Computed values

When Cu2C2N2SeS [No. 8] is calculated with GGA-PBEsol (remark: doubtful), the electron band mass is 1.10 m0.
When InAl5SbAs5 [No. 25] is calculated with GGA-PBEsol, the electron band mass is 0.17 m0.
When PbBi2S4 [No. 166] is calculated with vdW-DF-cx, the electron band mass is 0.22 m0.
When LaYbH2O4 [No. 6] is calculated with r²SCAN, the electron band mass is 0.56 m0.
We ran AK13 on CdHg2Te3 [No. 36] and found that its electron band mass is 0.05 m0.
We ran rVV10 on a sheet of Ga3TeSeS [Cm] (1 layer) and found that its electron band mass is 0.17 m0.
We ran r²SCAN on K3RbGe2I8 [No. 38] and found that its electron band mass is 0.15 m0.
We ran HISS on a sheet of W3Mo2S6Se4 [No. 8] (2 layers) and found that its electron band mass is 0.34 m0.
When SrCaU2O8 [No. 10] is calculated with GGA-PBEsol (remark: doubtful), the electron band mass is 3.90 m0.
When a sheet of MgSnSi2O6 [No. 146] (2 layers) is calculated with rev-vdW-DF2, the electron band mass is 1.05 m0.
We ran SCAN on Cu3VSTe3 [R3m] and found that its electron band mass is 1.50 m0.
We ran r²SCAN on Sr3Al3SiGeNbO14 [No. 143] (remark: doubtful) and found that its electron band mass is 2.55 m0.
When NaMg2AlS4 [I-42m] is calculated with HSE06, the electron band mass is 0.28 m0.
We ran HSE06 on Mg3CdSe4 [P-43m] and found that its electron band mass is 0.19 m0.
When MgLaNO [No. 29] is calculated with r²SCAN (remark: doubtful), the electron band mass is 1.17 m0.
When Na3LiCu2As2 [No. 6] is calculated with GGA-PBEsol, the electron band mass is 0.27 m0.